Calculated properties

formula  symmetry  functional  result
ordered Bi<sub>2</sub>Te<sub>1.5</sub>Se<sub>1.5</sub>  Cm  HSE06 + SOC  intrinsic Seebeck coefficient along the second most conductive axis at 900 K -60 μV/K
Ba4 N1 S1  C2/m  r2SCAN+rVV10  modulus of the sulfur nuclear quadrupole coupling e²Qq/h 1.82 MHz; highest S NQR frequency 1.01 MHz